First-principles data

formula, symmetry, functional, theoretical band gap [eV]
NiRb2As2, No. 63, HSE06, 1.54
MgInAlSiAs4, I-4, HSE06, 1.95
CoMnScSi2, No. 129, r2SCAN, 0.00
P4O9, No. 62, r2SCAN+rVV10, 5.20
NbHfO4, No. 109, r2SCAN, 0.30
RuBaI6, No. 2, r2SCAN, 0.00
Y2Ca2O5, No. 62, r2SCAN, 4.00
ZrKRb2SeClF4, No. 44, r2SCAN, 4.09